crystal; symmetry; case; functional; remark; result
gaseous ZrCl3(OtBu); -; name: (tert-butoxo)trichlorozirconium; ωB97M-V//ωB97X-D3(BJ); not checked against measurements; "IP_vert 10.88 eV; AIE 9.93 eV; vertical electron affinity 0.23 eV; adiabatic electron affinity Eea 1.02 eV; E(neutral) − E(anion) at the anion's equilibrium geometry 1.91 eV"
aqueous-phase Si–N bond breaking by HF in silicon nitride modeled by the Si(OH)3-N(SiH3)2 cluster; -; 3 further explicit waters, etchant at 1 mol/L, associative path; DLPNO-CCSD(T)/CBS//B3LYP-D4 plus ωB97M-V/SMD solvation; this method missed its lab check; "G(reactant complex) − G(separated reactants) at 25 °C 23.3 kJ mol⁻¹; Gibbs free energy of the first transition state (Si-F bond formation and 2 H transfers) relative to the separated reactants at 25 °C 74.9 kJ mol⁻¹; Gibbs free energy of the first intermediate (adduct) relative to the separated reactants at 25 °C 49.8 kJ mol⁻¹; Gibbs free energy of the second transition state (H transfer) relative to the separated reactants at 25 °C 71.9 kJ mol⁻¹; Gibbs energy ΔG of the 2nd intermediate (addition complex) relative to the infinitely separated reactants at 25 °C 19.2 kJ mol⁻¹; ΔG‡ for Si-N bond cleavage via TS3 measured from the separated reactants at 25 °C 20.2 kJ mol⁻¹"
(-111) face of bare monoclinic ZrO2; -; ordered monolayer of the phosphonic acid C10H6F17O3P (R-PO(OH)2 → RPO3H* + H*, R = 1H,1H,2H,2H-perfluorodecyl, H* on a surface anion), 3.38 molecules per nm², 3 per cell; BEEF-vdW on rev-vdW-DF2 geometries; "not checked against measurements; protons moved, so the layer isn't quite the equation's product"; SAM formation energy per molecule vs the unfunctionalized surface and gas-phase precursor (negative if exothermic) -3.18 eV
aqueous Si–O cleavage reaction between NH2OH (reacting at its O site) and Si(OH)F2-OSiH3 (a molecular model of SiO2); -; 3 further explicit waters, etchant at 1 mol/L, associative path; ωB97M-V/SMD//B3LYP-D4; this method missed its lab check; "gas-phase electronic contribution to the activation free energy at 25 °C 117.7 kJ mol⁻¹; contribution of implicit solvation to the free energy of activation at 25 °C -51.3 kJ mol⁻¹; zero-point component ΔE_ZPE of the Gibbs activation energy at 25 °C -9.8 kJ mol⁻¹; ΔH_therm contribution to ΔG‡(25 °C) -5.3 kJ mol⁻¹; −TΔS contribution to ΔG‡ at 25 °C 12.7 kJ mol⁻¹"
interstitial C at the coincidence interface of RuAl(110) with Ti(0001); -; one solute atom per 1.26 nm², matched at 10:18 surface cells, rotated by 5.3°, Ti strained by -2.2% and -4.2%; DFT (r2SCAN); "this method missed its lab check; an idealized interface, with no sites tried inside the Ti; a lower, rearranged form isn't counted; the conductor would break within itself first"; "Rice-Wang ΔW_sep per solute, solute retained on the cleaved Ti surface (< 0 embrittling) 0.09 eV; change in ideal work of separation per area, solute remaining on the Ti surface 0.01 J/m2"
a-SiO2 slab with 4.1 surface OH per nm²; -; "reaction [C2H3O2]* + Zr(NMe2)4 → NMe2* + [C2H3O2]Zr(NMe2)3 (Zr(NMe2)4 = tetrakis(dimethylamido)zirconium) at a full inhibitor layer of acetic acid (bound by AcOH + OH* → C2H3O2* + H2O; 3.4 per nm²), less one molecule per cell,, 1.45 nm² cell"; rev-vdW-DF2//r2SCAN+rVV10; "not checked against measurements; an unconfirmed saddle; one patch of a glass that a learned potential made; the slab has a lower form"; "energy of the transition state with respect to the separated reactants -0.49 eV; activation energy from the adsorbed state 0.31 eV"
amorphous In-Ga-Zn-O (In:Ga:Zn = 5:1:6); -; "O atom (bonded to 3 In; to 2 In and 1 Zn without the defect; 1.52 Å from the defect) at interstitial H (charge -1; as a hydroxyl; nearest metals Zn at 2.3 Å, In at 2.6 Å, In at 2.8 Å, Zn at 2.9 Å and In at 2.9 Å)"; LAK on r2SCAN geometries; "such values missed their lab check; a learned potential made the glass; it may ionize in a larger cell; metals trap two of the electrons, and in HSE06 such forms are almost never as stable as charge +1"; oxygen-17 quadrupolar coupling C_Q -2.82 MHz
clean (110)-oriented RuAl surface; -; Cl atom (bonded to Al and 2 Ru of the surface) of reacted ClF3 (split into Cl (on Al and Ru), F (on Al and Ru) and 2 × F (on Al)), coverage 1.00 per nm²; r2SCAN on r2SCAN+rVV10 geometries; other products may be lower; "initial-state Bader charge of Cl (no core hole) -0.65 e; net Bader charge of the core-ionized chlorine atom, core-hole charge included -0.11 e; adsorbate's uptake of Bader electrons in response to core ionisation (overstates the charge transfer) 0.48"
Au cluster with 2 atoms on Cu(100); -; lowest heaped or upright form; r2SCAN+rVV10; -; "min. d(Au–Au), intracluster 2.52 Å; shortest distance to a surface Cu atom 2.52 Å; Σq_Bader over the cluster atoms -0.50 e; Hirshfeld-partitioned net spin moment on the supported cluster 0.0 μ_B; E_adh (vs. isolated cluster at its as-adsorbed geometry, positive if bound) 3.34 eV"
amorphous Si3N4 with 4.3 NH2 and 4.3 NH per nm²; -; "reaction HexSH → C6H13S* + H* (by S-H scission, opening one of the surface's Si-N bonds; HexSH = hexanethiol), 1.16 nm² cell, gas at 10 Pa"; transition-state theory on HSE06-D3(BJ)//r2SCAN+rVV10; "r2SCAN+rVV10 missed its lab check on sticking probabilities; its edge-sharing tetrahedra may be unusually reactive; one patch of a glass that a learned potential made; the product can fall back, so it assumes a further step that takes 1 s; the slab has a lower form; with estimated vibrations"; "log10 of the net rate per site in s⁻¹ at 150 °C, ignoring competing reactions -4.5; log10 of the net rate per site in s⁻¹ at 250 °C, ignoring competing reactions -6.6; log10 of the net rate per site in s⁻¹ at 350 °C, ignoring competing reactions -8.0; log10 of the net rate per site in s⁻¹ at 450 °C, ignoring competing reactions -9.0"
the gas-phase ion-pair formation e⁻ + GaMe2(nBu) → GaMe2⁺ + nBu⁻ + e⁻; -; -; B2GP-PLYP-D3(BJ)//ωB97X-D3(BJ); not checked against measurements; thermodynamic threshold energy at 0 K 9.03 eV
normal Si-Si bond with added fluorine near the Si(001)/SiO2 interface in model 3; -; 1.6 Å into the Si from interface 1; DFT (r2SCAN); "one site in one model; one charge is only metastable; the passivant doesn't stay bonded at the defect; the defect moves or rebonds away from this site; the same calculation in HSE06 missed its lab check"; "(+1/0) charge transition level above the Si VBM -0.07 eV; (0/-1) charge transition level above the Si VBM 0.81 eV"
rhombohedral BaO3Ti; R3m, No. 160; F in an interstitial position, with the pure elements as reservoirs; hybrid DFT (HSE06); "a lower state may be missing; not checked against measurements"; "E_form (EF at midgap) -0.44 eV; most stable charge state with the Fermi level at midgap 1 e; energy of formation for net charge +1 with the electron chemical potential at the VBM -2.58 eV; energy of formation for net charge -1 with the electron chemical potential at the VBM 3.03 eV"
Ni-Al compound NiAl; Pm-3m, No. 221; (501)-oriented surface, unreconstructed, vicinal to Al-ended (100), second lowest-energy edge termination in PBEsol at midway chemical potentials, whose least coordinated atom is Al with 6 neighbours, with 0.5 more Al atoms per period than the crystal and its terraces would have; DFT (PBEsol); "not checked against measurements; may include a rearrangement that the flat terrace's cell can't make"; specific surface energy (chemical potentials midway between the pure elements' limits) 2.3 J/m2
clean (0001) surface of ruthenium; -; "reaction HfCp(NMe2)3 → Hf(C5H5)(NMe2)2* + NMe2* (HfCp(NMe2)3 = (cyclopentadienyl)tris(dimethylamido)hafnium) at a full inhibitor layer of trimethylamine (bound by NMe3 → C3H8N* + ½ H2; 3.2 per nm²), less one molecule per cell,, 1.57 nm² cell, gas at 10 Pa"; transition-state theory on r2SCAN+rVV10; "not checked against measurements; an unconfirmed saddle; the inhibitors move aside, over an unknown barrier; the product can fall back, so it assumes a further step that takes 1 s; with estimated vibrations"; "log10 of the net rate per site in s⁻¹ at 150 °C, ignoring competing reactions -26.9; log10 of the net rate per site in s⁻¹ at 250 °C, ignoring competing reactions -25.7; log10 of the net rate per site in s⁻¹ at 350 °C, ignoring competing reactions -24.8"
Mo(110) with one threefold-site O atom per two top-layer Mo atoms (2×1 periodicity); -; "C atom (in CH3; bonded to 3 H, and to 2 Mo of the surface) of reacted InMe3 (split into CH3In (on Mo) and 2 × CH3 (on Mo)), coverage 0.89 per nm²"; RPBE ΔSCF on r2SCAN+rVV10 geometries; "its lab check passed, but had no case like this; other products may be lower"; BE(C 1s) relative to the Fermi edge with single-line experimental calibration 283.54 eV
Pt-Al compound PtAl2; Fm-3m, No. 225; missing Pt atom; DFT (PBEsol); the same calculation in r2SCAN missed its lab check on diffusion in compounds; effective formation energy at 300 °C and exact stoichiometry 1.59 eV
an adlayer of atomic Si on Si-terminated ZrSi2(021) (axes c < a < b); -; 0.92 nm² cell; r2SCAN+rVV10//rev-vdW-DF2; "not checked against measurements; lies above a mixture of thinner and denser layers in rev-vdW-DF2"; "average formation energy per adsorbed species at 4.4 per square nanometre, relative to SiH4 and H2 in the gas phase -0.31 eV; average formation energy per adsorbed species at 7.6 per square nanometre, relative to SiH4 and H2 in the gas phase -0.26 eV; average formation energy per adsorbed species at 8.7 per square nanometre, relative to SiH4 and H2 in the gas phase -0.22 eV; average formation energy per adsorbed species at 13.1 per square nanometre, relative to SiH4 and H2 in the gas phase -0.14 eV"
Ge-doped GaAs (F-43m, 8.1×10²⁰ cm⁻³, 3.7% of Ga sites substituted); -; periodic array of neutral dopants, at the undoped r2SCAN lattice, no spin-orbit coupling; TASK on r2SCAN geometries; not checked against measurements; computed host bandgap before doping 1.543 eV
(2×1)-reconstructed Si(100) carrying one Cl on every dimer atom; -; "etch step (*Ge)2SiCl2 + HCl(g) → (*Ge)SiCl3 + *GeH (HCl breaking the Si-Ge back bond; once the site has reacted with 1 Cl2; Ge in place of three of the site's Si neighbours), 1.18 nm² cell"; ωB97M-V//r2SCAN+rVV10; "not checked against measurements; includes the strain of a crowded layer"; "adsorption energy of the reactant in the initial state, negative when bound -0.17 eV; E(product) − E(separated reactants) -0.17 eV; reaction energy ΔE = E(product) − E(separated reactants), most favorable site found -1.00 eV"
one F atom on free-standing monolayer 1H-MoS2 with O in place of one S of the upper face; -; where it lands from below; r2SCAN+rVV10; -; "height above the sheet's mid-plane -3.24 Å; net atomic charge of F from Bader analysis -0.53 e; magnetic moment in the PAW sphere of F 0.26 μB; nearest-neighbor distance from guest F to sheet S 1.83 Å; maximum atomic displacement in the sheet 0.03 Å; net magnetic moment 1 μ_B"
amorphous InGaZnO4 of low density (5.24 g/cm³); -; "O atom (bonded to 1 In and 2 Zn; 3.02 Å from the defect) at an O vacancy holding two H (charge +2; as one H on metal and a hydroxyl; the missing O was bonded to 2 Ga and 1 Zn; nearest metals Ga at 1.8 Å, Zn at 2.0 Å, Ga at 2.7 Å, Zn at 3.1 Å and Zn at 3.6 Å)"; DFT (r2SCAN); "such values missed their lab check; a learned potential made the glass"; "oxygen-17 quadrupolar coupling C_Q 4.70 MHz; asymmetry parameter η of the electric field gradient tensor 0.24"
the gas-phase reaction Zr(OMe)3(OEt) → Zr(OH)(OMe)3 + C2H4; -; -; transition-state theory on PBE0-D3(BJ); not checked against measurements; "lg(k∞/s⁻¹) at T = 200 °C -16.4; lg(k∞/s⁻¹) at T = 300 °C -11.0; lg(k∞/s⁻¹) at T = 400 °C -7.3"
NO adsorbate on the clean (110) surface of tantalum; -; coverage 0.81 per nm², intact; r2SCAN+rVV10; at best metastable, as a reacted form is lower in r2SCAN+rVV10; "shortest bond from adsorbate O to surface Ta 2.22 Å; shortest bond from adsorbate N to surface Ta 2.02 Å; largest N-O bond length change upon adsorption 0.282 Å"